1. La2GeSi [Amm2]: PET-OMAD-S (machine-learned potential) (remark: without LO-TO splitting) highest zone-center phonon frequency 237 cm⁻¹
2. Pt5Au [P4/mmm], under biaxial strain of +1.2% in the (001) plane: HSE06 (remark: without LO-TO splitting) highest zone-center phonon frequency 189 cm⁻¹
3. Rb3MoO3F3 [R3]: PBE0-1/3 calculated band gap 7.11 eV
4. LaPtSi3 [Fmm2]: HSE06 calculated band gap 0.00 eV
5. BAl3Sb4 [R3m]: PBEsol lowest optical phonon at the zone centre (negative if imaginary) 39.12 cm⁻¹
6. KNa2BiBr6 [R3], +0.8% biaxial strain in the (0001) plane: HSE06 lattice constant a 7.687 Å, lattice constant c 20.51 Å, density 3.672 g/cm³, mean distance to the nearest neighbour 2.935 Å, shortest distance from Bi to its first shell of neighbours 2.845 Å, longest distance from Bi to its first shell of neighbours 2.920 Å
7. TiMoGe2Si2 [Amm2]: PBEsol+DMFT largest lasting moment of a d shell in the paramagnet 0.121 μB, largest instantaneous moment of a d shell 1.732 μB, mass enhancement of the quasiparticles 1.102
8. La2BCl [R-3m]: MACE-MPA-0 (machine-learned potential) shear modulus (Hill average) 26.11 GPa, Young's modulus (Hill average) 65.86 GPa, elastic constant C11 81.57 GPa, elastic constant C12 28.65 GPa, elastic constant C13 28.56 GPa, elastic constant C33 78.70 GPa
9. TaNi6In [P-6m2]: r²SCAN+rVV10 volume 12.1 Å³ per atom
10. TiVW [P3m1]: HSE06 (remark: doubtful: it includes the strain energy of another functional's geometry) formation energy 0.01 eV per atom
11. ordered BeZn2STe0.5Se1.5 [C2]: SevenNet-l3i5+D3(BJ) (machine-learned potential) lowest optical phonon at the zone centre (negative if imaginary) 60.60 cm⁻¹
12. kesterite Ag2ZnSnTe4, under biaxial strain of +1.5% in the (001) plane: HSE06 volume 32.7 Å³ per atom